CsRb3Au7Sn2 (R3m); PBE+D3(BJ) (remark: doubtful: it includes the strain energy of another functional's geometry); mixing enthalpy with respect to R-3m Cs4Au7Sn2 and R-3m Rb4Au7Sn2 -7.144 meV atom⁻¹